Calculated properties

## thermal ALD of Ru on Ru(10-15) from alternating pulses of ruthenocene (RuCp2) and H2O, doses: 10 Pa for 2 s then 100 Pa for 10 s, with 5 s purges
a mean-field microkinetic model on rev-vdW-DF2 (worse than guessing on published processes) results
remark: this model missed its lab check; every site acts as a step edge in the model; the precursor already loosens a ligand as it lands; the model has no sink for the precursor's carbon, so any that stays limits growth; no growth of Ru, with solid C favoured; that may be false, as this functional puts deposition too far uphill
net Ru deposition per ALD cycle at 100 °C: 0.00 atoms/nm²